{"compound": "decomposition of MoO2Br2* to MoOBr2* + O* over silicon-terminated Mo3Si(110) with preadsorbed hydrogen (14.8 atoms/nm²)", "system": "1.35 nm² cell", "method": "harmonic transition-state theory on r²SCAN+rVV10//rev-vdW-DF2", "remark": "the same calculation in rev-vdW-DF2 missed its lab check on clean surfaces' barriers; the layer rearranges into a higher form than its reference, and a lower one may exist; the barrier may be too high, as the path starts above the reactants' lowest state; may be too fast, as any rise to the separated fragments isn't counted", "lg(k_fwd/s⁻¹) at 200 °C": -1.4, "lg(k_fwd/s⁻¹) at 300 °C": 1.1, "lg(k_fwd/s⁻¹) at 400 °C": 2.9}
{"compound": "aqueous-phase rupture of the Si-H bond of Si(OSiH3)(SiH3)2-H (Si native oxide cluster) by OH⁻ accompanied by N(CH3)4⁺", "system": "3 further explicit waters, etchant at 1 mol/L, its parts already together, associative path", "method": "ωB97M-V/SMD//B3LYP-D4", "remark": "this method missed its lab check", "Gibbs energy change ΔG for forming the prereaction complex from the separated reactants at 25 °C [kJ mol⁻¹]": 26.6, "first transition-state free energy with respect to infinitely separated reactants (silicon–oxygen bond formation and hydrogen transfer, 25 °C) [kJ mol⁻¹]": 26.7, "free energy of intermediate 1 (adduct) at 25 °C with respect to the separated reactants [kJ mol⁻¹]": -1.5, "G(INT2) − G(separated reactants) at 25 °C (bond broken, new group on the center) [kJ mol⁻¹]": 18.1, "free energy of the product complex with respect to the isolated reactants at 25 °C [kJ mol⁻¹]": -91.2}
{"compound": "amorphous mixed oxide of indium, gallium and zinc in the atomic proportions 5:1:3", "system": "Zn atom (bonded to 4 O at 1.98 to 2.07 Å), defect-free, quenched sample 5", "method": "HSE06 on r²SCAN geometries", "remark": "such values missed their lab check; a learned potential made the glass; the sign means little, as η is near 1", "nuclear quadrupole coupling constant C_Q of ⁶⁷Zn [MHz]": 18.1}
{"compound": "antipolar orthorhombic (Pbca) ZrO2 doped with 6.25 cat.% In, charge-compensated by oxygen vacancies on 1.56% of the O sites", "system": "clamped to the polar phase's (001) plane at 0% biaxial strain, in its own lowest orientation, one quasi-random Zr30In2O63 cell", "method": "r²SCAN+rVV10", "cell volume per cation [Å³]": 33.70, "average in-plane stress (positive = tensile, negative = compressive) [GPa]": -0.9}